First-principles data

## Zr3Ti2Ga3 (P63/mcm), (0001) surface
r2SCAN+rVV10 results
work function: 3.61 eV

## Ba2P2S5 (Pca21, #29)
the study of doping limits (r2SCAN+rVV10, against HSE06's band edges) results
n-type doping limit below the conduction-band bottom: 1.18 eV
p-type doping limit above the valence-band top: 0.94 eV
lower doping limit: 0.94 eV

## AgRhY (Cmcm, #63), (100) surface
DFT (r2SCAN) results
work function: 3.75 eV

## ordered ZnTe0.5S0.5 (Cm, #8)
r2SCAN+rVV10 results
energy of formation: -0.71 eV/atom

## Sr2NiMoO6 (I4/m)
hybrid DFT (HSE06) results
calculated least direct gap: 3.38 eV

## Cu3Au-type InPt3, (211) surface
DFT (r2SCAN) results
surface energy: 1.64 J/m2

## V2As4O15 (P21, #4), (10-2) surface
DFT (r2SCAN) results
surface energy: 0.43 J/m2

## TlNbTi2 (Cmcm, #63)
DFT (r2SCAN) results
shear modulus: 53 GPa
Young's modulus: 139 GPa

## SnTlKSe5 (I4/mcm, #140)
r2SCAN+rVV10 results
energy of formation: -0.56 eV/atom

## Co2Fe (P-3m1, #164), (21-30) surface
DFT (r2SCAN) results
surface energy: 2.72 J/m2

## In3YS6 (P21/m, #11)
r2SCAN+rVV10 results
energy of formation: -1.17 eV/atom

## Ag8Hg7WSb8Se16 (P1)
r2SCAN+rVV10 results
calculated band gap: 0.00 eV